First-principles data

With LDA, we obtain for PtNi3GeSi3 (Pm) (+1.5% shear strain between [010] and [100]) a calculated energy gap of 0.0 eV.

Calculations on Zn3Ge3P4F4 (Imm2) (at 3 GPa) with PBE+D3 yield a calculated energy gap of 0.0 eV.